Calculated properties

With one-shot HSE06 on r²SCAN+rVV10 orbitals and geometries, we obtain for a free-standing (111) film of 5 cation layers cut from cubic (Fm-3m) ZrO2 (with 4 H2O taken up on each face per 45 Å² cell) (remark: not checked against measurements) a parent-crystal ΔE vs. bulk monoclinic (P21/c) of 174.4 meV per cation.
Calculations on an unsupported (100) thin film of polar orthorhombic HfO₂ (space group Pmn21) with a thickness of 7 metal-atom layers (Miller indices referred to a 3.4 × 5.1 × 3.8 Å cell, clean surface) with LDA on r²SCAN+rVV10 geometries (remark: not checked against measurements) yield a parent-crystal ΔE vs. bulk monoclinic (P21/c) of 101.0 meV per cation.